First-principles data

Q: What does ωB97M-V/SMD//B3LYP-D4 with no outer waters give for aqueous [Hf(C5H7O2)(OH)3(H2O)] (distorted octahedral, singlet, ligand bound by 2 carbonyl O; ligand, in any protonation state: acetylacetonate)?
A: The Wiberg bond order from Hf to the ligand's carbonyl O is 0.45, the lowest Hf–OH Wiberg bond index is 0.81, the largest Hf–hydroxide Wiberg bond order is 0.84 and the Wiberg index of the hafnium–water bond is 0.28.